Calculated properties

formula; space group; case; functional; remark; result
1T-titanium diselenide; -; uniaxial ε_[1-100] = +1.5%, ε⊥ = 0; MS2; -; "density of states within about 0.2 eV of the Fermi energy 0.204 states/eV per atom; average electron speed at the Fermi level 3.005 10⁵ m/s"
rhombohedral Sr₂AgO₂I; R-3m; with the lattice vectors of Sr₂AgO₂Br; DFT (r2SCAN); -; "optical absorption threshold at 10 per micron 3.446 eV; reflectance (589 nm) 13.68 %; refractive index at 589 nm 2.174; extinction coefficient at 589 nm 0.000; refractive index at 193 nm 2.399; extinction coefficient at 193 nm 0.975"
orthorhombic VNi₅; Cmmm; -; MEAM (force field); doubtful: it relaxed to a cell whose proportions differ from the given one's by over 8%; B0 196 GPa
Rh; Fm-3m; -1% biaxial strain in the (110) plane; HISS; -; "density of states within about 0.2 eV of the Fermi energy 0.725 states/eV per atom; average electron speed at the Fermi level 9.044 10⁵ m/s; strain energy per atom 5.061 meV atom⁻¹; average in-plane stress (tensile positive) -6.253 GPa"
tetragonal Y₂Sb; P4/nmm; -; hybrid DFT (HSE06); -; lowest zone-center optical phonon frequency (negative if imaginary) 80.53 cm⁻¹
Sc2IrNi2Pt; C2/m; -; HSE12s; -; density of states within about 0.4 eV of the Fermi energy 0.599 states/eV per atom
tetragonal ordered Mg₀.₂Zn₀.₈S₀.₈Te₀.₂; I-4m2; -; MACE-MPA-0 (machine-learned potential); -; lowest zone-center optical phonon frequency (negative if imaginary) 40.50 cm⁻¹
monoclinic CBr₃F₃Ge; C2/m; at p = 1 GPa; r2SCAN+rVV10; -; harmonic average of the effective mass of holes over crystal directions 1.679 m_0
orthorhombic PdAg₂Se; Cmcm; (001) biaxial strain, ε = -0.75%; DFT (r2SCAN); -; "density of states within about 0.2 eV of the Fermi energy 0.120 states/eV per atom; strain energy per atom 0.707 meV atom⁻¹; average in-plane stress (tensile positive) -0.819 GPa"
monoclinic ordered YGa₀.₅Al₀.₅N₂; C2/m; -1% strain applied along the [010] axis; DFT (r2SCAN); -; calculated band-gap energy 1.50 eV
tetragonal Mn₂RuGa; P4/mmm; at p = 4 GPa; PBEsol+DMFT; -; "maximum PM-phase persistent d-shell moment 3.142 μB; largest instantaneous d-electron local moment 3.400 μB"
CuNb13O33; C2/m; +4.5% biaxial strain in the (100) plane; CAM-B3LYP; doubtful: the k-mesh, or the interpolation on it, may be too coarse; calculated band-gap energy 5.90 eV
Ca3Al3Sn2SbO14; P321; -; hybrid DFT (HSE06); -; calculated band-gap energy 4.46 eV
rhombohedral PbSrPBr; R3m; -; rev-vdW-DF2; -; cell volume per atom 30.9 Å³ per atom
trigonal SrRh₂O₆; P-31m; -; MACE-MPA-0 (machine-learned potential); -; lowest zone-center optical phonon frequency (negative if imaginary) 90.59 cm⁻¹
CoPt6Al; P4/mmm; -; TM; doubtful: it includes the strain energy of another functional's geometry; enthalpy of formation -0.36 eV/atom
orthorhombic Ca₂PtAu; Amm2; -; r2SCAN+SOC; -; "density of states within about 0.2 eV of the Fermi energy 0.348 states/eV per atom; average electron speed at the Fermi level 6.660 10⁵ m/s"
orthorhombic SbSe; Imm2; (010) biaxial strain, ε = -1.5%; rev-vdW-DF2; -; cell volume per atom 28.2 Å³ per atom
monoclinic ordered CdS₀.₅Se₀.₅; C2/m; -; DFT (PBEsol); doubtful: it relaxed to a cell whose proportions differ from the given one's by over 8%; calculated band-gap energy 0.00 eV
monoclinic Bi₄SiS₄; Cc; -; DFT (r2SCAN); -; "calculated density 6.234 g/cm3; average nearest-neighbor distance ⟨dNN⟩ 2.437 Å; a-axis lattice constant 14.20 Å; unit cell dimension b 11.75 Å; c-axis length 6.478 Å; angle β between the conventional lattice vectors a and c 102.1 deg"
monoclinic TaNi₂Mo₈; C2/m; -; hybrid DFT (HSE06); -; cell volume per atom 14.8 Å³ per atom
SnS₂ (tin disulfide); -; 2D form; rev-vdW-DF2; without LO-TO splitting; maximum zone-center phonon frequency (no LO-TO splitting) 358 cm⁻¹
tetragonal Mn₂NiGa₃; P4/mmm; -; MACE-MPA-0 (machine-learned potential); -; B0 128 GPa
trigonal Y₂S₂Te; P-3m1; -; DFT (r2SCAN); -; Debye temperature from elastic constants 263.7 K